First-principles data

Formula, Space group, Method, Result
TlTaOI4, "C2, monoclinic", r2SCAN+rVV10, calculated band gap 0.9 eV
CdZn4Se5, "R3m, rhombohedral", DFT (r2SCAN), hole mass (in the ab plane) 0.74 m_e; hole mass (along c) 37 m_e